Simulation summary

Crystal; Case; Method; Remark; Result
NH2-functionalized (101) face of α-cristobalite SiO2 (4.9 groups/nm²); band of the bend of NH bonded to Hf and Si (one mode per cell) at the reacting site after the step N-H* + HfCl4 → N-HfCl3* + HCl, 1.6 nm² cell; r2SCAN+rVV10; "not checked against measurements; one of several forms of this termination; the product may have lower forms"; I_IR per cell (E ⊥ surface) 96 km/mol
a-TiO2 with an OH site density of 4.1 sites/nm²; reaction Hf(NMe2)4 → Hf(NMe2)3* + NMe2* (Hf(NMe2)4 = tetrakis(dimethylamido)hafnium), 1.46 nm² cell; r2SCAN+rVV10; "not checked against measurements; one patch of a glass that a learned potential made"; E(adsorbed products) − E(separated reactants) -1.56 eV
monoclinic (P21/c) Hf0.5Zr0.5O2 with Sc on 3.12% of the cation sites and Ta on 3.12% of the cation sites; stress-free, one quasi-random Hf15Zr15ScTaO64 cell; GGA-PBEsol; not checked against measurements; mean optical dielectric constant 5.16
baddeleyite-type hafnium oxide; rhodium-on-hafnium substitution (RhHf), net spin 2 μB at charge +1 and 1 μB at charge 0; HSE; "the spin is unsure; such values missed their lab check"; "lattice relaxation energy in charge state +1, starting from the relaxed structure of charge state 0 0.73 eV; mean number of phonons emitted (Huang–Rhys factor) on relaxing in charge state +1 from the charge 0 geometry 19; effective vibrational energy ħΩ of the charge +1 state along the +1/0 configuration coordinate 29 meV; lattice relaxation energy in charge state 0, starting from the relaxed structure of charge state +1 0.84 eV; mean number of phonons emitted (Huang–Rhys factor) on relaxing in charge state 0 from the charge +1 geometry 22; effective vibrational energy ħΩ of the charge 0 state along the +1/0 configuration coordinate 30 meV"